Calculated properties

Within r²SCAN, Ti3SnO [Pm-3m] is found to have a CIELAB lightness of 80, an a* of -1, a b* value of 13 and a C*_ab of 13.

Au6ZnAl2 [Fmmm] was studied in r²SCAN, where its CIELAB lightness equals 89, its a* equals 2, its b* value equals 6 and its C*_ab equals 6.

Within r²SCAN, ScZr4Ti [C2/c] is found to have a CIELAB lightness of 81, an a* of 0.00, a b* value of 2 and a C*_ab of 2.

Ag8GaAl2 [C2/m] was studied in r²SCAN, where its CIELAB lightness equals 87, its a* equals 3, its b* value equals 3 and its C*_ab equals 4.

Sc6InP2Se3 [C2/m] was studied in r²SCAN, where its CIELAB lightness equals 66, its a* equals 4, its b* value equals 6 and its C*_ab equals 7.

YNiP2 [P4/nmm] was studied in r²SCAN, where its CIELAB lightness equals 76, its a* equals -3, its b* value equals 6 and its C*_ab equals 6.

Within r²SCAN, AlB2-type HfB2 is found to have a CIELAB lightness of 77, an a* of 1, a b* value of 0.00 and a C*_ab of 2.

Within r2SCAN+rVV10, Sr3Sc2ZrAs6 [C2/m] is found to have a CIELAB lightness of 66, an a* of -2, a b* value of 8 and a C*_ab of 8.